Computed values

According to ωB97M-V//ωB97X-D3(BJ), gaseous AsBr2 (name: arsenic dibromide) has an As 4p contribution to the hole orbital after ionisation without geometry relaxation of 71 %, a Br 4p contribution to the hole orbital after ionisation without geometry relaxation of 28 % and a root-mean-square orbital radius r_rms of the electron removed by vertical ionization of 1.8 Å.
At the HSE06 on r²SCAN geometries level, a Ga atom (neighbours O at 1.81, 1.86, 1.88 and 1.96 Å; nearest metal Ga at 3.17 Å; 2.65 Å from the defect) at interstitial H (charge +1; as a hydroxyl; nearest metals Ga at 2.3 Å, Ga at 2.6 Å, Ga at 2.7 Å, Ga at 2.8 Å and Ga at 2.9 Å) in non-crystalline Ga2O3 (remark: such values missed their lab check; a learned potential made the glass; includes a lasting rearrangement of the glass) shows a C_Q(⁷¹Ga) of 25.0 MHz and an EFG tensor asymmetry of 0.85.
At the PBEsol + non-self-consistent spin-orbit coupling on rescaled r²SCAN geometries level, a substrate-free layer, 0.9 nm thick, parallel to the (0001) plane of Pd2Si (P-62m, No. 189) (5 layers of atoms, each face ending in palladium and silicon, cut 1.75 Å above the Pd/Si layer beneath) shows an electronic density of states at the Fermi energy, N(E_F) of 0.167 states/(eV atom).
According to GGA-PBEsol, the band of the Si-H stretch of SiH3 bonded to O (3 modes per cell) at the reacting site after the step O-H* + SiH3(NiPr2) → O-SiH3* + HNiPr2 on α-cristobalite SiO2(101) slab bearing 4.9 single silanols (≡Si-OH) per square nanometer of surface (1.6 nm² per periodic cell) (remark: such values missed their lab check in r2SCAN+rVV10; the product may have lower forms) has an intensity-weighted centroid of the harmonic frequencies of 2135 1/cm.
At the ωB97M(2)//PBE0-D3(BJ) level, the gas-phase reaction AlH(CH3)2 → AlH(CH2) + CH4 (remark: not checked against measurements) shows a ΔH_r(T = 298 K) of 262.2 kJ/mol.
According to a collision-limit estimate on CCSD(T)//PBE0-D3(BJ), the gas-phase reaction SbCl3(NMe3) → SbCl3 + NMe3 (remark: not checked against measurements) has a maximum possible log10 k∞ at 200 °C, k∞ in s⁻¹ of 11.3 and a maximum possible log10 k∞ at 300 °C, k∞ in s⁻¹ of 12.5.
At the r²SCAN level, an In atom (bonded to 6 O; 3.73 Å from the defect) at an O vacancy holding two H (charge +2; as one H on metal and a hydroxyl; the missing O was bonded to 4 In; nearest metals In at 2.1 Å, In at 2.2 Å, In at 2.3 Å, In at 2.3 Å and In at 3.4 Å) in amorphous mixed oxide of indium, gallium and zinc in the atomic proportions 10:1:1 (remark: not checked against measurements; a learned potential made the glass; without the cell's charged background, about 0.2 eV higher per unit of positive charge; with the core hole its sign may differ) shows an In 1s BE shift (initial state only) vs. mean In BE of the defect-free film of -0.15 eV and an In 1s binding energy shift in the initial-state approximation, relative to the same atom without the defect of 0.40 eV.
At the BEEF-vdW on rescaled rev-vdW-DF2 geometries level, the Zn_Ir defect 4.4 Å below the Ir(111) surface (remark: the same calculation in rev-vdW-DF2 missed its lab check on pure metals) shows an E_f(Zn_Ir) with respect to solid Zn and Ir of 0.15 eV.
At the r²SCAN+rVV10 level, the etch step (*Ge)2(*GeH)Si(OH) + HBr(g) → (*Ge)2(*GeH)SiBr + H2O(g) (HBr replacing OH) on dimerized Si0.5Ge0.5(100) with OH at the Si end and H at the Ge end of each dimer, on alternating sides of the row (cleavage of the 1.66 Å bond of the Si initially coordinated by O at 1.66 Å and Ge at 2.39, 2.39 and 2.46 Å, cell area 1.22 nm²) (remark: one random arrangement of the alloy) shows a Si-Br distance at the transition state (a bond that the reaction forms) of 2.66 Å, a O-H distance at the transition state (a bond that the reaction forms) of 0.99 Å, a bromine–hydrogen separation in the transition state for the bond that breaks of 2.26 Å and a silicon–oxygen separation in the transition state for the bond that breaks of 1.96 Å.
According to r²SCAN, an α-In2Se3 monolayer (at -1% biaxial strain, in a form that is polar, but stacked as AbBaC, on the polar form's lattice) (remark: not checked against measurements) has an energy measured from that of the polar configuration of 7.67 meV per 5-atom cell.
At the r²SCAN+rVV10//rev-vdW-DF2 level, breakdown of CHC(O)O already adsorbed on ruthenium (10-11) into CO2* and CH* (remark: not checked against measurements) shows a ΔE_rxn (species adsorbed separately) of -1.20 eV.
According to ωB97M-V//ωB97X-D3(BJ), the gas-phase dissociative ionization e⁻ + 1-C4F8 → CF3CFCFCF2 + F⁺ + 2 e⁻ (parent molecule: octafluoro-1-butene) has a 0 K thermochemical limit for the reaction of 21.95 eV.